With r2SCAN+rVV10, we obtain for an orthorhombic (Pca2_1) ZrO2(111) ferroelectric capacitor with Ru(0001) electrodes at zero bias (6 cation planes thick, hcp Ru strained to fit the film, abrupt single-domain model, polarization counted from cubic fluorite, with 1/2 H added for each outermost cation at its top interface, polarized away from the top interface, at the interface that the polarization points away from) (remark: not checked against measurements) an areal density of contacts from the film's H to the electrode's Ru of 4.4 per nm², a shortest length of contacts from the film's H to the electrode's Ru of 1.62 Å, a mean length of contacts from the film's H to the electrode's Ru of 1.62 Å, an areal density of contacts from the film's O to the electrode's Ru of 8.8 per nm², a shortest length of contacts from the film's O to the electrode's Ru of 1.99 Å and a mean length of contacts from the film's O to the electrode's Ru of 2.17 Å.